First-principles data

Within Boltzmann transport at a constant relaxation time (r2SCAN's bands fitted to HSE06's, with spin-orbit coupling), SrMo5O8 (P21/c) (temperature: 900, bands: hse06, doping: 19) is found to have a Seebeck coefficient at 900 K and a hole concentration of 10¹⁹ cm⁻³ in the constant relaxation time approximation of 131 μV K⁻¹, a conductivity mass of holes (p = 10¹⁹ cm⁻³, T = 900 K) of 3.49 m_e, a Fermi surface complexity factor at a hole concentration of 10¹⁹ cm⁻³ and 900 K of 0.5, a power factor S²σ at optimal hole doping at 900 K for a relaxation time of 10 fs of 15.7 μW/(cm K²), a (S²σ)_max for hole doping along the highest-PF axis (CRTA, τ = 10 fs, T = 900 K) of 42.9 μW/(cm K²) and a p-type power factor anisotropy at 900 K (best-axis peak over worst-axis value at the same doping) of 21.6.